| crystal | space group | functional | remark | result |
|---|---|---|---|---|
| AlGa2ScN4 | R-3m | LDA | - | hole effective mass (harmonic mean over directions) 0.698 m_e |
| Ca3SiO5 | P-43m | r2SCAN | doubtful | hole effective mass (harmonic mean over directions) 2.369 m_e |
| AlZnPTe | R3m | OFR2 | - | hole effective mass (harmonic mean over directions) 0.280 m_e |
| Na2TeCl2Br4 | I4/m | r2SCAN | doubtful: it relaxed to a cell whose proportions differ from the given one's by over 8% | hole effective mass (harmonic mean over directions) 1.749 m_e |
| AsSAt | P2_1/m | LDA | doubtful | hole effective mass (harmonic mean over directions) 0.515 m_e |
| TlBaO6I | P312 | WC | doubtful | hole effective mass (harmonic mean over directions) 5.842 m_e |
| ThNa2Br3Cl3 | P31m | r²SCAN+D3(BJ) | doubtful | hole effective mass (harmonic mean over directions) 2.457 m_e |
| SbScSe2Te | Cm | rVV10 | - | hole effective mass (harmonic mean over directions) 0.333 m_e; isotropic shear modulus μ (Hill approximation) 19.71 GPa; modulus of elasticity (Hill average) 49.45 GPa; Hill-averaged Poisson ratio 0.255 |
| KInS | P21/m | mBEEF | - | hole effective mass (harmonic mean over directions) 0.810 m_e |
| InB3AsPSb2 | P1 | HSE12 | - | hole effective mass (harmonic mean over directions) 0.201 m_e; mixing enthalpy with respect to C2 InB3P2Sb2 and C2 InB3As2Sb2 1.028 meV atom⁻¹ |
| Cd5S2Se2Te | R3m | r²SCAN+D3(BJ) | - | hole effective mass (harmonic mean over directions) 0.293 m_e |
| KCs2At3 | P-3m1 | r2SCAN | - | hole effective mass (harmonic mean over directions) 1.325 m_e |
| WMo3S12 | P1 | PBEsol | - | hole effective mass (harmonic mean over directions) 1.017 m_e |
| LuRhF6 | R-3 | r²SCAN+SOC | doubtful | hole effective mass (harmonic mean over directions) 5.444 m_e |
| GaAgGeSe4 | I-4 | r2SCAN | - | hole effective mass (harmonic mean over directions) 1.186 m_e |
| ZnCN2 | R-3m | LDA | doubtful | hole effective mass (harmonic mean over directions) 0.895 m_e |